DFT results

Task: estimate the HSE06 hybrid DFT result for a boron substitutional on gallium adjacent to a beryllium substitutional on gallium in hexagonal GaN (charge 0, spin 1/2, about Cs symmetry, nucleus: N with 1 B at 1.67 Å and 3 Ga at 1.98 to 2.00 Å, 2.51 Å from the atom with the most spin).
Answer: atomic p spin population ρ_p (PAW sphere) 0.061 electrons

Task: estimate the HSE06 hybrid DFT result for a sodium substitutional on magnesium adjacent to a sodium substitutional on magnesium in MgO (space group Fm-3m) (charge -1, spin 1/2, about C2v symmetry, nucleus: O with 4 Mg at 2.05 to 2.19 Å and 2 Na at 2.30 Å, with the most spin) (remark: HSE06, which gave the structure, may spread the hole too far).
Answer: atomic p spin population ρ_p (PAW sphere) 0.553 electrons

Q: What does HSE06 hybrid DFT give for In on Zr's site in monoclinic ZrO2 (space group P21/c) (charge +1, spin 1, about C1 symmetry, nucleus: O with 1 In at 2.08 Å and 2 Zr at 2.08 to 2.12 Å, 2.78 Å from the atom with the most spin) (remark: a lower, rearranged state exists)?
A: The atomic p spin population ρ_p (PAW sphere) is 0.058 electrons.

Q: What does HSE06 hybrid DFT give for a fluorine substitutional on oxygen adjacent to a magnesium substitutional on aluminum in sapphire (Al2O3) (charge +1, spin 1/2, about C1 symmetry, nucleus: O with 3 Al at 1.88 to 2.08 Å and 1 Mg at 2.22 Å, with the most spin) (remark: HSE06, which gave the structure, may spread the hole too far)?
A: The atomic p spin population ρ_p (PAW sphere) is 0.579 electrons.